Relaxed structures from a DFT study of the reaction N-H* + Ti(C5Me5)(OMe)3 → N-Ti(C5Me5)(OMe)2* + MeOH (first ligand exchange) on β-Si3N4(0001) with 6.0 NH2 and 6.0 NH per nm²

They can include metastable forms, forms that only their symmetry keeps from distorting, and reference structures, such as a clean host or a free molecule. Many lattices were held, and may come from another functional. Learned potentials proposed many of the starting structures, and made any amorphous part.

A slab (13 C, 69 H, 69 N, 3 O, 45 Si and 1 Ti atoms), relaxed in r2SCAN+rVV10 with the first 60 atoms held:
200
Lattice="13.1581 0 0 -6.5791 11.3953 0 0 0 30" pbc="T T F"
H 10.907 0.976 6
H 6.859 1.361 6
H 1.971 1.461 6
H 4.328 4.775 6
H 0.28 5.159 6
H 8.55 5.26 6
H -2.251 8.573 6
H 6.859 8.958 6
H 1.971 9.058 6
H 4.546 1.866 6.36
H -0.657 2.727 6.36
H 9.269 3.005 6.359
H -2.033 5.664 6.36
H 5.922 6.525 6.36
H 2.689 6.803 6.359
H 4.546 9.463 6.36
H -0.657 10.323 6.36
H -3.89 10.602 6.359
N 8.772 0 7.197
Si 10.487 0.212 7.197
Si 7.731 1.379 7.197
Si 1.52 2.207 7.197
N -0.203 2.392 7.197
N 4.609 2.426 7.197
N 8.752 2.779 7.197
N 2.193 3.798 7.197
Si 3.908 4.011 7.197
Si 1.152 5.177 7.197
Si 8.099 6.006 7.197
N -1.97 6.225 7.197
N 6.376 6.191 7.197
N 2.173 6.577 7.197
N -4.386 7.597 7.197
Si -2.672 7.809 7.197
Si 7.731 8.975 7.197
Si 1.52 9.804 7.197
N -0.203 9.989 7.197
N 4.609 10.023 7.197
N -4.406 10.375 7.197
N 4.386 0 8.649
N 10.985 1.02 8.649
N 1.97 1.372 8.649
N 6.783 1.406 8.649
Si 5.059 1.591 8.649
Si -1.152 2.42 8.649
Si 9.251 3.586 8.649
N -2.193 3.799 8.649
N 4.406 4.818 8.649
N 0.203 5.205 8.649
N 8.549 5.171 8.649
Si -1.52 5.389 8.649
Si 5.427 6.218 8.649
Si 2.672 7.384 8.649
N 4.386 7.597 8.649
N -2.173 8.617 8.649
N 1.97 8.969 8.649
N 6.782 9.003 8.649
Si 5.059 9.188 8.649
Si -1.152 10.017 8.649
Si -3.908 11.183 8.649
Si 10.488 0.201 10.096
Si 7.737 1.39 10.104
Si 1.507 2.208 10.1
N -0.216 2.391 10.09
N 4.616 2.409 10.095
N 8.757 2.792 10.087
N 2.194 3.799 10.13
Si 3.915 3.995 10.099
Si 1.16 5.19 10.099
Si 8.085 6.009 10.099
N -1.961 6.214 10.092
N 6.358 6.193 10.095
N 2.181 6.596 10.099
N -4.387 7.598 10.125
Si -2.667 7.797 10.1
Si 7.737 8.985 10.101
Si 1.509 9.803 10.108
N -0.218 9.981 10.1
N 4.613 10.007 10.101
N -4.4 10.388 10.094
N 2.19 11.393 10.122
N 10.974 1.014 11.535
Si -1.166 2.406 11.547
Si 9.25 3.603 11.544
N 0.215 5.22 11.548
N 8.538 5.179 11.547
N 1.959 1.374 11.55
N 6.796 1.417 11.556
Si 5.081 1.579 11.555
N -2.189 3.801 11.639
N 4.408 4.801 11.553
Si -1.505 5.386 11.552
Si 5.414 6.207 11.556
Si 2.661 7.4 11.567
N -2.175 8.598 11.555
N 1.962 8.981 11.576
N 6.792 9.005 11.556
Si 5.073 9.191 11.566
Si -1.16 9.996 11.562
Si -3.91 11.195 11.554
N 4.382 7.599 11.672
N -2.19 11.386 11.655
N -0.155 2.404 12.925
N 4.554 2.44 12.933
N 8.747 2.741 12.914
N 6.424 6.21 12.934
N -2.018 6.252 12.938
N -0.157 9.977 12.949
N 4.592 10.099 12.939
N -4.416 10.324 12.937
Si 10.466 0.265 13.013
Si 7.722 1.386 13.035
Si 1.537 2.2 13.012
Si 3.899 4.013 13.009
Si 1.134 5.143 13.011
Si 8.118 5.998 13.013
N 2.161 6.515 12.95
Si -2.684 7.823 13.019
Si 7.725 8.954 13.013
Si 1.535 9.829 13.038
N 8.767 0.009 13.163
N 2.193 3.792 13.181
N 8.767 7.59 13.177
H 4.116 1.809 13.606
H 9.49 2.704 13.614
H -0.502 3.081 13.605
H -2.46 5.615 13.604
H 2.929 6.436 13.619
H 6.068 6.862 13.632
H -3.652 10.267 13.614
H -0.546 10.524 13.711
H 4.531 9.55 13.788
N 10.852 1.233 14.379
N 2.104 1.372 14.423
N 4.365 4.908 14.413
N 0.099 5.029 14.385
N 8.677 5.166 14.421
N -2.282 8.73 14.427
N 6.739 8.896 14.444
N 6.851 1.441 14.495
H 5.361 5.056 14.527
H -0.616 5.726 14.534
H 1.429 8.059 14.494
H 1.787 0.421 14.558
H 11.824 1.408 14.588
H 6.004 1.979 14.576
H 8.363 4.214 14.563
H 2.908 8.702 14.596
N 1.922 8.952 14.551
H -1.326 8.962 14.672
H 6.231 9.732 14.701
H 6.904 0.646 15.119
H 10.339 0.927 15.196
H 0.504 4.691 15.244
H 2.039 1.91 15.277
H 3.956 4.548 15.267
H 8.632 5.705 15.276
H -2.813 8.48 15.25
H 7.238 8.539 15.251
H -1.737 11.205 15.746
H 1.663 6.311 15.778
O 0.034 10.177 15.925
H 3.361 6.69 16.055
O 3.613 10.151 16.131
H -0.577 7.471 16.154
H 5.481 10.988 16.328
C -1.07 10.8 16.522
C 2.408 6.496 16.553
Ti 1.781 9.922 16.722
C 4.54 10.877 16.887
H 10.753 0.493 17.127
H 2.53 5.559 17.118
H -1.663 10.093 17.12
H 5.805 0.234 17.182
H 7.846 2.197 17.208
C -0.54 7.413 17.245
H 4.876 8.223 17.315
O 8.338 0.223 17.357
H -0.602 6.354 17.521
C 2.017 7.61 17.454
H -1.437 7.906 17.626
C 0.703 8.027 17.791
H 4.782 10.397 17.843
C 8.158 1.459 17.96
C 2.939 8.341 18.245
C 4.397 8.037 18.283
H 9.093 1.808 18.422
H 4.545 6.977 18.52
H 7.389 1.421 18.746
C 0.816 9.066 18.749
H 4.919 8.618 19.046
C 2.207 9.266 19.019
H -1.262 9.379 19.213
H -0.281 10.835 19.347
C -0.278 9.752 19.5
H 3.756 10.542 19.807
C 2.738 10.219 20.036
H 2.116 11.114 20.103
H -0.161 9.58 20.576
H 2.754 9.759 21.032

A slab (13 C, 69 H, 69 N, 3 O, 45 Si and 1 Ti atoms), relaxed in r2SCAN+rVV10 with the first 60 atoms held:
200
Lattice="13.1581 0 0 -6.5791 11.3953 0 0 0 30" pbc="T T F"
H 10.907 0.976 6
H 6.859 1.361 6
H 1.971 1.461 6
H 4.328 4.775 6
H 0.28 5.159 6
H 8.55 5.26 6
H -2.251 8.573 6
H 6.859 8.958 6
H 1.971 9.058 6
H 4.546 1.866 6.36
H -0.657 2.727 6.36
H 9.269 3.005 6.359
H -2.033 5.664 6.36
H 5.922 6.525 6.36
H 2.689 6.803 6.359
H 4.546 9.463 6.36
H -0.657 10.323 6.36
H -3.89 10.602 6.359
N 8.772 0 7.197
Si 10.487 0.212 7.197
Si 7.731 1.379 7.197
Si 1.52 2.207 7.197
N -0.203 2.392 7.197
N 4.609 2.426 7.197
N 8.752 2.779 7.197
N 2.193 3.798 7.197
Si 3.908 4.011 7.197
Si 1.152 5.177 7.197
Si 8.099 6.006 7.197
N -1.97 6.225 7.197
N 6.376 6.191 7.197
N 2.173 6.577 7.197
N -4.386 7.597 7.197
Si -2.672 7.809 7.197
Si 7.731 8.975 7.197
Si 1.52 9.804 7.197
N -0.203 9.989 7.197
N 4.609 10.023 7.197
N -4.406 10.375 7.197
N 4.386 0 8.649
N 10.985 1.02 8.649
N 1.97 1.372 8.649
N 6.783 1.406 8.649
Si 5.059 1.591 8.649
Si -1.152 2.42 8.649
Si 9.251 3.586 8.649
N -2.193 3.799 8.649
N 4.406 4.818 8.649
N 0.203 5.205 8.649
N 8.549 5.171 8.649
Si -1.52 5.389 8.649
Si 5.427 6.218 8.649
Si 2.672 7.384 8.649
N 4.386 7.597 8.649
N -2.173 8.617 8.649
N 1.97 8.969 8.649
N 6.782 9.003 8.649
Si 5.059 9.188 8.649
Si -1.152 10.017 8.649
Si -3.908 11.183 8.649
Si 10.493 0.198 10.101
Si 7.738 1.387 10.101
Si 1.506 2.209 10.099
N -0.218 2.394 10.091
N 4.612 2.41 10.091
N 8.762 2.789 10.09
N 2.193 3.8 10.13
Si 3.914 3.995 10.098
Si 1.161 5.193 10.098
Si 8.085 6.011 10.097
N -1.962 6.214 10.091
N 6.359 6.189 10.094
N 2.181 6.596 10.101
N -4.388 7.6 10.125
Si -2.667 7.8 10.101
Si 7.735 8.987 10.101
Si 1.509 9.8 10.117
N -0.217 9.985 10.099
N 4.614 10.006 10.096
N -4.403 10.389 10.093
N 2.194 11.393 10.128
N 6.793 1.425 11.549
Si 5.076 1.576 11.548
Si -1.163 2.407 11.549
Si 9.251 3.608 11.54
N 0.218 5.226 11.549
N 8.541 5.183 11.547
Si -1.503 5.39 11.55
N 10.998 0.999 11.555
N 1.947 1.374 11.552
N -2.188 3.802 11.643
N 4.412 4.795 11.554
Si 5.415 6.204 11.554
Si 2.658 7.403 11.57
N -2.173 8.599 11.556
N 1.948 8.975 11.588
N 6.789 9.007 11.553
Si 5.068 9.179 11.559
Si -1.163 10.001 11.559
Si -3.917 11.195 11.555
N -2.197 11.388 11.645
N 4.38 7.59 11.659
N -0.163 2.436 12.938
N 4.531 2.427 12.925
N 8.742 2.74 12.908
N 6.424 6.213 12.934
N -2.021 6.251 12.933
N -0.162 10.001 12.942
N 4.55 10.049 12.934
N -4.425 10.325 12.932
Si 10.463 0.225 13.015
Si 7.718 1.378 13.025
Si 1.532 2.199 13.015
Si 3.897 4.008 13.005
Si 1.141 5.154 13.01
Si 8.118 6.007 13.01
N 2.173 6.522 12.965
Si -2.682 7.826 13.021
Si 7.718 8.955 13.016
Si 1.534 9.814 13.073
N 8.76 0.015 13.152
N 2.191 3.794 13.181
N 8.772 7.594 13.176
H -0.434 3.218 13.544
H 4.072 1.79 13.58
H -2.452 5.614 13.604
H 2.961 6.419 13.607
H 6.092 6.898 13.616
H -3.701 10.332 13.65
H 9.4 2.84 13.673
H 4.208 9.431 13.668
H -0.588 10.506 13.712
N 2.102 1.374 14.428
H 11.626 1.796 14.359
H 5.952 2.022 14.436
N 4.382 4.891 14.41
N 0.08 5.013 14.371
N 8.662 5.167 14.429
N -2.256 8.704 14.444
N 6.716 8.874 14.421
N 10.988 1.018 14.466
N 6.815 1.497 14.47
H 5.375 5.077 14.485
H -0.601 5.745 14.522
H 1.974 8.061 14.514
H 8.235 4.266 14.612
N 1.989 9.078 14.581
H 6.113 9.671 14.583
H 1.644 0.499 14.66
H -1.289 8.874 14.688
H 6.772 0.701 15.091
H 10.239 1.18 15.129
H 2.093 1.978 15.242
H 0.508 4.701 15.23
H 4.023 4.5 15.273
H 8.635 5.745 15.261
H -2.8 8.463 15.261
H 7.236 8.682 15.27
H 12.157 0.274 15.627
H 1.478 6.367 15.771
H 3.229 6.51 15.866
H -1.994 11.233 15.875
O -0.169 10.335 16.13
H 4.737 8.025 16.191
O 12.834 0.111 16.337
H 0 2.174 16.304
Ti 1.612 9.893 16.325
O 8.884 0.183 16.406
H 8.315 2.145 16.385
C 2.314 6.507 16.458
H -0.569 7.247 16.725
C -1.332 10.883 16.679
C -0.152 1.34 17.007
H 5.107 9.527 17.039
C 8.767 1.413 17.067
H 2.35 5.626 17.115
C 4.644 8.542 17.149
H 5.475 0.339 17.337
C 2.17 7.748 17.254
H -1.886 10.137 17.265
H 9.752 1.774 17.392
H 0.732 1.264 17.645
H 12.147 1.594 17.648
C 3.222 8.643 17.588
C -0.347 7.526 17.76
H 5.239 7.984 17.884
C 0.98 8.202 17.874
H 8.127 1.339 17.956
H -1.161 8.163 18.11
H -0.372 6.606 18.357
H 4.218 11.13 18.421
C 2.689 9.629 18.456
C 1.302 9.372 18.624
C 3.489 10.701 19.113
H 0.45 11.239 19.309
H -0.659 9.872 19.354
H 9.441 0.111 19.499
C 0.382 10.163 19.496
H 4.05 10.288 19.961
H 0.626 10.009 20.553

A slab (13 C, 69 H, 69 N, 3 O, 45 Si and 1 Ti atoms), relaxed in r2SCAN+rVV10 with the first 60 atoms held:
200
Lattice="13.1581 0 0 -6.5791 11.3953 0 0 0 30" pbc="T T F"
H 10.907 0.976 6
H 6.859 1.361 6
H 1.971 1.461 6
H 4.328 4.775 6
H 0.28 5.159 6
H 8.55 5.26 6
H -2.251 8.573 6
H 6.859 8.958 6
H 1.971 9.058 6
H 4.546 1.866 6.36
H -0.657 2.727 6.36
H 9.269 3.005 6.359
H -2.033 5.664 6.36
H 5.922 6.525 6.36
H 2.689 6.803 6.359
H 4.546 9.463 6.36
H -0.657 10.323 6.36
H -3.89 10.602 6.359
N 8.772 0 7.197
Si 10.487 0.212 7.197
Si 7.731 1.379 7.197
Si 1.52 2.207 7.197
N -0.203 2.392 7.197
N 4.609 2.426 7.197
N 8.752 2.779 7.197
N 2.193 3.798 7.197
Si 3.908 4.011 7.197
Si 1.152 5.177 7.197
Si 8.099 6.006 7.197
N -1.97 6.225 7.197
N 6.376 6.191 7.197
N 2.173 6.577 7.197
N -4.386 7.597 7.197
Si -2.672 7.809 7.197
Si 7.731 8.975 7.197
Si 1.52 9.804 7.197
N -0.203 9.989 7.197
N 4.609 10.023 7.197
N -4.406 10.375 7.197
N 4.386 0 8.649
N 10.985 1.02 8.649
N 1.97 1.372 8.649
N 6.783 1.406 8.649
Si 5.059 1.591 8.649
Si -1.152 2.42 8.649
Si 9.251 3.586 8.649
N -2.193 3.799 8.649
N 4.406 4.818 8.649
N 0.203 5.205 8.649
N 8.549 5.171 8.649
Si -1.52 5.389 8.649
Si 5.427 6.218 8.649
Si 2.672 7.384 8.649
N 4.386 7.597 8.649
N -2.173 8.617 8.649
N 1.97 8.969 8.649
N 6.782 9.003 8.649
Si 5.059 9.188 8.649
Si -1.152 10.017 8.649
Si -3.908 11.183 8.649
N 8.772 0 10.126
Si 10.493 0.2 10.102
Si 7.738 1.389 10.102
Si 1.506 2.208 10.101
N -0.218 2.391 10.094
N 4.618 2.413 10.095
N 8.759 2.792 10.094
N 2.194 3.798 10.131
Si 3.914 3.999 10.101
Si 1.16 5.189 10.101
Si 8.085 6.006 10.101
N -1.962 6.211 10.094
N 6.36 6.19 10.095
N 2.181 6.59 10.093
N -4.385 7.597 10.132
Si -2.664 7.797 10.101
Si 7.739 8.987 10.101
Si 1.506 9.805 10.101
N -0.219 9.99 10.094
N 4.618 10.009 10.094
N -4.398 10.389 10.094
N 4.387 0.001 11.648
N 10.994 0.999 11.555
N 1.953 1.375 11.555
N 6.795 1.421 11.558
Si 5.077 1.588 11.557
Si -1.163 2.404 11.556
Si 9.248 3.599 11.555
N -2.192 3.796 11.647
N 4.413 4.8 11.557
N 0.215 5.215 11.554
N 8.531 5.173 11.555
Si -1.504 5.382 11.554
Si 5.414 6.208 11.555
Si 2.664 7.402 11.555
N 4.384 7.598 11.648
N -2.166 8.6 11.556
N 1.948 8.973 11.553
N 6.796 9.017 11.555
Si 5.075 9.185 11.556
Si -1.16 10.008 11.557
Si -3.91 11.199 11.555
N -0.156 2.415 12.937
N 4.562 2.451 12.94
N 8.761 2.724 12.938
N -2.019 6.247 12.936
N 6.421 6.225 12.936
N 2.174 6.516 12.932
N -0.156 10.021 12.94
N 4.568 10.048 12.94
N -4.399 10.322 12.938
Si 10.48 0.226 13.022
Si 7.728 1.361 13.019
Si 1.537 2.207 13.016
Si 3.897 4.024 13.018
Si 1.144 5.157 13.015
Si 8.115 6.011 13.013
Si -2.68 7.821 13.015
Si 7.727 8.961 13.015
Si 1.541 9.806 13.021
N 8.776 -0.001 13.166
N 2.193 3.795 13.184
N -4.385 7.598 13.181
H 4.141 1.818 13.622
H 9.535 2.654 13.602
H -0.503 3.083 13.626
H -2.441 5.614 13.617
H 2.928 6.477 13.618
H 6.086 6.912 13.614
H 4.12 9.414 13.606
H -3.637 10.269 13.616
H -0.488 10.703 13.624
N 10.904 1.126 14.428
N 6.749 1.31 14.447
N 2.1 1.373 14.425
N 4.34 4.93 14.425
N 0.14 5.089 14.423
N 8.668 5.169 14.42
N -2.233 8.721 14.423
N 6.723 8.898 14.424
N 2.108 8.969 14.408
H 1.79 0.417 14.543
H 6.075 2.063 14.528
H 8.355 4.211 14.517
H 5.323 5.141 14.54
H -1.249 8.93 14.535
H 6.05 9.647 14.529
H 11.88 1.312 14.609
H -0.524 5.841 14.551
H 1.803 8.016 14.551
H 10.386 0.881 15.266
H 7.332 1.262 15.281
H 1.998 1.904 15.28
H 3.932 4.584 15.284
H 0.642 4.885 15.278
H 8.554 5.687 15.282
H -2.638 8.372 15.282
H 7.232 8.735 15.284
H 2.177 9.496 15.272
H 9.829 3.118 16.001
H 4.291 8.812 16.019
H -0.47 10.634 16.205
H 0.229 9.09 16.691
O 8.919 1.485 16.852
C 9.335 2.827 16.935
H 5.454 1.199 17.024
C 4.236 9.335 16.98
C -0.357 9.943 17.045
O 3.036 10.066 17.046
H 8.477 3.497 17.093
H 5.108 9.996 17.076
H -1.358 9.572 17.298
H 6.599 2.435 17.529
H 10.044 2.972 17.762
H 4.277 8.584 17.782
C 5.974 1.613 17.89
Ti 9.062 0.099 18.062
H 1.724 8.141 18.21
C 0.285 10.59 18.227
C 6.768 0.565 18.597
H 5.222 2.042 18.563
O 10.56 0.572 18.937
C 1.414 8.473 19.204
C 1.083 9.927 19.204
H 0.547 7.87 19.498
H 12.188 1.635 19.565
C 7.539 0.757 19.774
H 7.529 2.901 19.82
C 11.474 0.89 19.937
H 2.223 8.247 19.903
H 12.034 -0.001 20.245
C 1.501 10.889 20.156
C 7.714 2.057 20.489
H 10.975 1.304 20.822
H 8.723 2.174 20.893
H 3.232 10.053 21.148
H 7.016 2.15 21.331
C 2.318 10.609 21.376
H 9.188 0.135 21.882
H 1.746 10.01 22.093

A slab (13 C, 69 H, 69 N, 3 O, 45 Si and 1 Ti atoms), relaxed in r2SCAN+rVV10 with the first 60 atoms held:
200
Lattice="13.1581 0 0 -6.5791 11.3953 0 0 0 30" pbc="T T F"
H 10.907 0.976 6
H 6.859 1.361 6
H 1.971 1.461 6
H 4.328 4.775 6
H 0.28 5.159 6
H 8.55 5.26 6
H -2.251 8.573 6
H 6.859 8.958 6
H 1.971 9.058 6
H 4.546 1.866 6.36
H -0.657 2.727 6.36
H 9.269 3.005 6.359
H -2.033 5.664 6.36
H 5.922 6.525 6.36
H 2.689 6.803 6.359
H 4.546 9.463 6.36
H -0.657 10.323 6.36
H -3.89 10.602 6.359
N 8.772 0 7.197
Si 10.487 0.212 7.197
Si 7.731 1.379 7.197
Si 1.52 2.207 7.197
N -0.203 2.392 7.197
N 4.609 2.426 7.197
N 8.752 2.779 7.197
N 2.193 3.798 7.197
Si 3.908 4.011 7.197
Si 1.152 5.177 7.197
Si 8.099 6.006 7.197
N -1.97 6.225 7.197
N 6.376 6.191 7.197
N 2.173 6.577 7.197
N -4.386 7.597 7.197
Si -2.672 7.809 7.197
Si 7.731 8.975 7.197
Si 1.52 9.804 7.197
N -0.203 9.989 7.197
N 4.609 10.023 7.197
N -4.406 10.375 7.197
N 4.386 0 8.649
N 10.985 1.02 8.649
N 1.97 1.372 8.649
N 6.783 1.406 8.649
Si 5.059 1.591 8.649
Si -1.152 2.42 8.649
Si 9.251 3.586 8.649
N -2.193 3.799 8.649
N 4.406 4.818 8.649
N 0.203 5.205 8.649
N 8.549 5.171 8.649
Si -1.52 5.389 8.649
Si 5.427 6.218 8.649
Si 2.672 7.384 8.649
N 4.386 7.597 8.649
N -2.173 8.617 8.649
N 1.97 8.969 8.649
N 6.782 9.003 8.649
Si 5.059 9.188 8.649
Si -1.152 10.017 8.649
Si -3.908 11.183 8.649
N 8.772 0 10.131
Si 10.493 0.2 10.101
Si 7.738 1.39 10.101
Si 1.506 2.207 10.101
N -0.219 2.391 10.095
N 4.617 2.412 10.094
N 8.759 2.791 10.094
N 2.193 3.798 10.131
Si 3.914 3.998 10.1
Si 1.159 5.189 10.101
Si 8.086 6.007 10.101
N -1.962 6.211 10.094
N 6.361 6.189 10.093
N 2.181 6.591 10.094
N -4.386 7.597 10.126
Si -2.665 7.797 10.102
Si 7.739 8.987 10.101
Si 1.505 9.805 10.101
N -0.219 9.989 10.094
N 4.617 10.011 10.094
N -4.398 10.39 10.095
N 10.99 1.003 11.556
N 1.951 1.376 11.557
N 6.794 1.42 11.556
Si 5.074 1.584 11.555
Si -1.164 2.409 11.556
Si 9.245 3.601 11.556
N 10.964 3.798 11.648
N 4.412 4.801 11.554
N 0.214 5.219 11.555
N 8.532 5.173 11.554
Si -1.507 5.386 11.557
Si 5.417 6.208 11.553
Si 2.671 7.402 11.554
N 4.388 7.599 11.647
N -2.166 8.597 11.555
N 1.955 8.974 11.555
N 6.796 9.02 11.553
Si 5.078 9.186 11.556
Si -1.164 10.002 11.556
Si -3.914 11.196 11.559
N -2.195 11.393 11.649
N -0.159 2.423 12.939
N 4.558 2.448 12.936
N 8.752 2.727 12.94
N -2.021 6.248 12.939
N 6.42 6.219 12.935
N 2.18 6.523 12.936
N -0.153 10.021 12.933
N 4.564 10.052 12.937
N -4.411 10.327 12.945
Si 10.477 0.228 13.018
Si 7.723 1.363 13.018
Si 1.535 2.212 13.016
Si 3.897 4.022 13.012
Si 1.147 5.164 13.013
Si 8.117 6.011 13.015
Si -2.683 7.824 13.023
Si 7.721 8.959 13.019
Si 1.539 9.808 13.016
N 8.773 0.002 13.184
N 2.193 3.8 13.18
N -4.387 7.599 13.165
H 4.131 1.816 13.615
H 9.51 2.68 13.623
H -0.496 3.108 13.618
H -2.447 5.618 13.621
H 2.938 6.475 13.617
H 6.092 6.924 13.598
H 4.156 9.418 13.624
H -3.641 10.258 13.614
H -0.496 10.696 13.618
N 10.917 1.133 14.428
N 6.717 1.294 14.424
N 2.097 1.378 14.424
N 4.35 4.92 14.422
N 0.145 5.101 14.42
N 8.658 5.194 14.441
N -2.24 8.729 14.415
N 6.724 8.859 14.419
N 2.096 8.971 14.425
H 1.795 0.417 14.527
H 6.043 2.04 14.542
H 8.336 4.239 14.542
H 5.337 5.119 14.521
H -0.526 5.85 14.531
H 1.775 8.018 14.544
H -1.261 8.946 14.542
H 11.901 1.333 14.553
H 6.062 9.595 14.616
H 7.159 8.474 15.249
H 10.497 0.79 15.282
H 7.217 1.105 15.283
H 1.985 1.897 15.285
H 3.958 4.556 15.282
H 0.65 4.926 15.279
H 8.442 5.738 15.274
H -2.692 8.482 15.289
H 2 9.502 15.282
H 5.616 6.913 16.02
H -4.749 10.14 16.113
H -2.267 5.664 16.165
H -3.096 10.746 16.334
H -1.317 7.042 16.727
C -3.921 10.221 16.829
H 9.505 4.092 16.85
O 7.485 7.043 16.866
C -1.743 6.081 17.029
C 6.125 6.688 16.964
H 6.009 5.614 17.169
H 7.849 4.447 17.325
H -0.908 5.408 17.261
O -3.472 8.944 17.251
C 8.862 4.291 17.709
H -4.263 10.813 17.688
H 5.629 7.249 17.768
Ti 8.635 7.716 18.148
C -2.644 6.236 18.208
H 8.843 3.388 18.33
H -1.246 8.713 18.415
C 9.362 5.455 18.499
O 7.489 8.735 19.09
C -2.468 7.175 19.265
C -1.354 8.161 19.353
H -0.403 7.656 19.557
H 6.954 4.847 19.662
C 8.798 5.942 19.708
H 5.975 9.951 19.722
C 6.752 9.294 20.13
C -3.53 7 20.188
H -1.521 8.887 20.152
C 7.567 5.412 20.368
H 6.261 8.516 20.73
H 6.944 6.211 20.781
H 7.391 9.887 20.795
H 7.815 4.739 21.197
H -3.492 8.813 21.356
C -3.719 7.749 21.465
H 8.414 7.664 21.831
H -3.06 7.357 22.248

A slab (13 C, 69 H, 69 N, 3 O, 45 Si and 1 Ti atoms), relaxed in r2SCAN+rVV10 with the first 60 atoms held:
200
Lattice="13.1581 0 0 -6.5791 11.3953 0 0 0 30" pbc="T T F"
H 10.907 0.976 6
H 6.859 1.361 6
H 1.971 1.461 6
H 4.328 4.775 6
H 0.28 5.159 6
H 8.55 5.26 6
H -2.251 8.573 6
H 6.859 8.958 6
H 1.971 9.058 6
H 4.546 1.866 6.36
H -0.657 2.727 6.36
H 9.269 3.005 6.359
H -2.033 5.664 6.36
H 5.922 6.525 6.36
H 2.689 6.803 6.359
H 4.546 9.463 6.36
H -0.657 10.323 6.36
H -3.89 10.602 6.359
N 8.772 0 7.197
Si 10.487 0.212 7.197
Si 7.731 1.379 7.197
Si 1.52 2.207 7.197
N -0.203 2.392 7.197
N 4.609 2.426 7.197
N 8.752 2.779 7.197
N 2.193 3.798 7.197
Si 3.908 4.011 7.197
Si 1.152 5.177 7.197
Si 8.099 6.006 7.197
N -1.97 6.225 7.197
N 6.376 6.191 7.197
N 2.173 6.577 7.197
N -4.386 7.597 7.197
Si -2.672 7.809 7.197
Si 7.731 8.975 7.197
Si 1.52 9.804 7.197
N -0.203 9.989 7.197
N 4.609 10.023 7.197
N -4.406 10.375 7.197
N 4.386 0 8.649
N 10.985 1.02 8.649
N 1.97 1.372 8.649
N 6.783 1.406 8.649
Si 5.059 1.591 8.649
Si -1.152 2.42 8.649
Si 9.251 3.586 8.649
N -2.193 3.799 8.649
N 4.406 4.818 8.649
N 0.203 5.205 8.649
N 8.549 5.171 8.649
Si -1.52 5.389 8.649
Si 5.427 6.218 8.649
Si 2.672 7.384 8.649
N 4.386 7.597 8.649
N -2.173 8.617 8.649
N 1.97 8.969 8.649
N 6.782 9.003 8.649
Si 5.059 9.188 8.649
Si -1.152 10.017 8.649
Si -3.908 11.183 8.649
N 8.772 -0.001 10.124
Si 10.493 0.2 10.102
Si 7.739 1.389 10.1
Si 1.506 2.208 10.102
N -0.219 2.392 10.095
N 4.617 2.413 10.095
N 8.76 2.793 10.095
N 2.193 3.798 10.132
Si 3.914 3.999 10.102
Si 1.159 5.189 10.102
Si 8.085 6.005 10.102
N -1.962 6.211 10.095
N 6.36 6.189 10.095
N 2.183 6.588 10.093
N -4.385 7.596 10.131
Si -2.664 7.797 10.101
Si 7.74 8.987 10.1
Si 1.505 9.805 10.098
N -0.22 9.989 10.093
N 4.62 10.011 10.094
N -4.398 10.389 10.095
N 1.949 8.97 11.547
N 4.388 0.001 11.648
N 10.992 1.002 11.555
N 1.953 1.376 11.557
N 6.796 1.42 11.552
Si 5.079 1.588 11.557
Si -1.163 2.406 11.557
Si 9.244 3.599 11.558
N 10.964 3.797 11.65
N 4.412 4.801 11.557
N 0.215 5.217 11.557
N 8.53 5.174 11.557
Si -1.505 5.383 11.556
Si 5.415 6.208 11.555
Si 2.667 7.401 11.553
N 4.387 7.598 11.649
N -2.168 8.6 11.556
N 6.797 9.016 11.556
Si 5.077 9.185 11.554
Si -1.161 10.006 11.555
Si -3.909 11.199 11.555
N -0.159 2.415 12.94
N 4.569 2.453 12.942
N 8.749 2.726 12.942
N -2.019 6.248 12.939
N 6.421 6.222 12.939
N 2.179 6.517 12.933
N -0.157 10.011 12.936
N 4.572 10.05 12.937
N -4.399 10.321 12.938
Si 10.479 0.227 13.02
Si 7.725 1.356 13.015
Si 1.535 2.207 13.019
Si 3.898 4.023 13.018
Si 1.145 5.159 13.017
Si 8.116 6.008 13.018
Si -2.681 7.822 13.017
Si 7.728 8.962 13.016
Si 1.54 9.807 13.01
N 2.193 3.796 13.185
N -4.386 7.596 13.185
N 2.197 11.392 13.152
H 4.158 1.819 13.627
H 9.514 2.663 13.617
H -0.508 3.078 13.633
H -2.439 5.614 13.62
H 2.942 6.464 13.609
H 6.086 6.909 13.616
H 4.132 9.415 13.605
H -3.638 10.272 13.618
H -0.481 10.71 13.608
N 10.891 1.112 14.443
N 6.739 1.248 14.425
N 2.096 1.372 14.428
N 4.34 4.93 14.429
N 0.147 5.101 14.43
N 8.671 5.171 14.428
N -2.231 8.725 14.423
N 6.724 8.906 14.427
N 2.105 8.98 14.397
H 1.78 0.418 14.543
H 8.357 4.216 14.542
H 5.327 5.127 14.542
H -1.247 8.945 14.517
H 6.068 9.669 14.537
H 11.871 1.294 14.612
H 6.086 1.994 14.619
H -0.52 5.852 14.554
H 1.871 8.012 14.551
H 7.252 0.951 15.248
H 2.33 9.493 15.238
H 10.424 0.758 15.274
H 1.989 1.901 15.284
H 3.939 4.562 15.284
H 0.648 4.901 15.286
H 8.577 5.701 15.285
H -2.62 8.372 15.289
H 7.239 8.743 15.284
H 4.607 8.191 15.811
H 9.186 2.488 16.206
H 0.406 8.451 16.325
H -0.469 10.598 16.397
H 3.308 7.396 16.716
C 4.082 8.172 16.773
O 8.819 0.583 16.872
O 3.529 9.429 17.037
C 8.759 1.974 17.076
H 7.72 2.314 17.199
H 1.184 7.211 17.304
C 0.471 8.037 17.335
H 5.927 0.637 17.394
C -0.669 10.941 17.416
H -0.511 7.61 17.575
H 4.799 7.893 17.558
H -1.691 10.632 17.665
H 9.329 2.275 17.966
Ti 2.668 10.635 18.081
C 0.848 9.072 18.342
C 0.308 10.384 18.395
O 10.561 0.065 19.008
H 2.492 6.948 19.023
H 6.574 1.593 19.255
H 12.082 1.348 19.462
C 1.721 8.909 19.456
C 0.845 11.036 19.541
C 2.494 7.685 19.827
C 11.264 0.803 19.951
C 7.119 1.026 20.011
H 3.539 7.915 20.059
C 1.706 10.116 20.201
H 8.025 1.59 20.255
H 10.621 1.539 20.455
H 11.701 0.152 20.718
H 2.067 7.206 20.715
H 6.5 1.006 20.916
H 3.407 9.878 21.497
C 2.417 10.341 21.491
H 9.122 0.008 21.706
H 1.851 9.903 22.323
